| Formula | Case | Theory | Remark | Result |
|---|---|---|---|---|
| zero-bias junction of FE ZrO₂(001) (Pca2_1) with Ti-terminated TiN(111) on both sides | 8 cation planes thick, rock-salt TiN strained to fit the film, abrupt single-domain model, polarization counted from cubic fluorite, with 1 O removed for each outermost cation at its top interface, polarized away from the top interface, planes counted from the interface that the polarization points away from | r²SCAN+rVV10 | not checked against measurements | density of states at the Fermi level in cation plane 1 0.36 per eV per cation; density of states at the Fermi level in cation plane 2 0.025 per eV per cation; density of states at the Fermi level in cation plane 3 0.0027 per eV per cation; density of states at the Fermi level in cation plane 4 0.00049 per eV per cation; density of states at the Fermi level in cation plane 5 0.0017 per eV per cation; density of states at the Fermi level in cation plane 6 0.022 per eV per cation |
| amorphous InGaZnO4 of low density (5.24 g/cm³) | O atom (neighbours Ga at 1.80 Å (which has 4 O), Zn at 1.96 Å (2 O), In at 2.07 Å (6 O); 2.76 Å from the defect) at an O vacancy with one H 2.4 Å away (charge -1; as H on metal; the missing O was bonded to 1 Ga and 2 Zn; the metals nearest to the vacant site are Zn at 1.5 Å, Ga at 1.6 Å, Zn at 1.6 Å, Zn at 3.5 Å and Ga at 3.6 Å) | DFT (r2SCAN) | such values missed their lab check; a learned potential made the glass; metals trap two of the electrons, and in HSE06 such forms are almost never as stable as charge +1 | quadrupole coupling C_Q of ¹⁷O 5.01 MHz; field-gradient asymmetry η 0.62 |
| hydroxylated m-HfO₂(1̄11) surface (OH coverage: 2.3 nm⁻² terminal, 2.3 nm⁻² bridging) | band of the symmetric Hf-O stretch of OH bonded to two Hf (one mode per cell) at the reacting site after the step O-H* + MoOCl4 → O-MoOCl3* + HCl, supercell cross-section 1.3 nm² | rev-vdW-DF2 | not checked against measurements; other bonds also changed, which the equation doesn't show; the product may have lower forms; less sure, as it couples to atoms that were held | infrared intensity (per cell, field normal to the surface) 2.7 km/mol |
| amorphous In-Ga mixed oxide with a molar In-to-Ga ratio of 1:5 | O atom (bonded to 1 In and 2 Ga at 1.84 to 2.15 Å), no defects, quench #7 | LAK on r²SCAN geometries | such values missed their lab check; a learned potential made the glass | quadrupole coupling C_Q of ¹⁷O 5.03 MHz |
| hafnon (HfSiO₄) | Ni_Hf, total magnetic moment 3 μB for q = +1 and 2 μB for q = 0 | r²SCAN + one-dimensional multiphonon theory with HSE06 coupling | the spin is unsure; from an extrapolated curve; such values missed their lab check badly, and real capture can be far faster | direct multiphonon capture cross-section at 300 K (hole capture at charge 0) 3.4e-16 cm² |
| amorphous In-Ga-Zn oxide (In:Ga:Zn = 2:1:3) | O atom (bonded to 1 Ga and 2 Zn at 1.82 to 1.93 Å), defect-free, quenched sample 5 | LAK on r²SCAN geometries | such values missed their lab check; a learned potential made the glass | quadrupole coupling C_Q of ¹⁷O 4.44 MHz |
| hydroxyl-terminated α-Al₂O₃(0001) (15.3 μ-OH/nm²) | band of the Al-O stretch of O bonded to two Al and Ru (mixed with the bend of CH bonded to two C and Ru; one mode per cell) at the reacting site after the step O-H* + Ru(EtCp)2 → O-Ru(EtCp)* + EtCpH, supercell cross-section 1.4 nm² | r²SCAN+rVV10 | the product may have lower forms | mean length of the stretching bonds 1.772 Å; Cartesian force constant between the bond's two atoms (along the bond) 13.2 eV/Å²; share of the named motion in the band 34 % |
| HI* + O* → OH* + I* step on the mixed Mo/Si-terminated tetragonal MoSi₂ (110) surface | - | r²SCAN+rVV10//rev-vdW-DF2 | not checked against measurements | reaction energy (each species adsorbed separately) -0.86 eV |
| β-Ga₂O₃ | (Ca_Ga–Ge_Ga) defect complex, charge +1, spin 1/2, on the Ga site with 4 O at a mean 1.84 Å and the Ga site with 6 O at a mean 2.00 Å, about C1 symmetry, nucleus: O with 3 Ga at 1.84 to 1.96 Å, 2.81 Å from the atom with the most spin | DD-PBE0 on HSE06 geometries | - | isotropic ¹⁷O hyperfine coupling a -11.6 MHz; axial ¹⁷O hyperfine coupling b (A∥ = a + 2b) -8.96 MHz; quadrupole coupling eQVzz/h of ¹⁷O 4.40 MHz; net spin on the atom (in its Voronoi cell) 0.049 electrons |
| rock-salt MgO | (Al_Mg–N_O) defect complex, charge +1, spin 1/2, about C2v symmetry, nucleus: Mg with 5 O at 2.05 to 2.13 Å and 1 N at 2.16 Å, 2.16 Å from the atom with the most spin, mean of 4 alike | r²SCAN on HSE06 geometries | - | quadrupole coupling eQVzz/h of ²⁵Mg 1.64 MHz; net spin on the atom (in its Voronoi cell) 0.014 electrons |
| amorphous In-Zn oxide (In:Zn = 5:1) | O atom (bonded to 3 In and 1 Zn; 3.07 Å from the defect) at an O vacancy holding two H (charge 0; as two H on metals; the missing O was bonded to 3 In; nearest metals In at 1.8 Å, In at 2.2 Å, In at 2.3 Å, In at 3.1 Å and In at 3.3 Å) | LAK on r²SCAN geometries | such values missed their lab check; a learned potential made the glass; includes a lasting rearrangement of the glass; the sign means little, as η is near 1 | quadrupole coupling C_Q of ¹⁷O -2.78 MHz |
| Ti(C₆H₆)_ads → Ti_ads + C₆H₆_ads step on the N/Ti-terminated TiN(100) surface | - | r²SCAN+rVV10//rev-vdW-DF2 | this method puts whole depositions too far uphill | reaction energy (each species adsorbed separately) 1.93 eV |
| reaction Ru(CH3CH)Cp(CO)2* → RuCp(CO)2* + CH3CH* on Ru(10-15) | - | harmonic transition-state theory on r²SCAN+rVV10//rev-vdW-DF2 | the same calculation in rev-vdW-DF2 missed its lab check on barriers; an adsorbate's ring lies on the surface, and has nearly left its metal | log10 of the backward rate constant in s⁻¹ (300 °C, per site at unit coverages) -1.0 |
| gaseous BEt2 | name: diethylboron | binary-encounter-Bethe (BEB) theory on G0W0 levels//ωB97X-D3(BJ) | not checked against measurements | total electron-impact ionization cross section at 8 eV 0.106 Å²; total electron-impact ionization cross section at 10 eV 0.430 Å²; total electron-impact ionization cross section at 12 eV 0.780 Å²; total electron-impact ionization cross section at 15 eV 2.15 Å²; total electron-impact ionization cross section at 20 eV 5.54 Å²; total electron-impact ionization cross section at 30 eV 10.3 Å² |
| an As dangling bond (backed by one As, one Ga and one In) with added S near the interface of Al2O3 on As-terminated In0.5Ga0.5As(001) | 0.9 Å into the In0.5Ga0.5As from interface 1, the upper As-terminated (001) face of In0.5Ga0.5As against Al2O3 | hybrid DFT (HSE06) | one site in one model; the site was built around H, so may be tight; a lower structure may be missing; the passivant also bonds to other atoms; not checked against measurements | binding energy (positive if bound) relative to a free S atom (charge -1 before and after) 3.81 eV; binding energy (positive if bound) relative to a free S atom (Fermi level at mid-gap of In0.5Ga0.5As) 3.81 eV; binding energy (positive if bound) relative to a free S atom (Fermi level at the CBM of In0.5Ga0.5As) 3.81 eV |
| In_i in amorphous Zr₂Al₂O₇ | averaged over cells with only the lowest-energy site of each counted | DD-PBE0 on r²SCAN geometries | not checked against measurements; a learned potential made the glass; charge or spin leaves the guest in some cells | transition level above valence band (+1/0) 4.88 eV |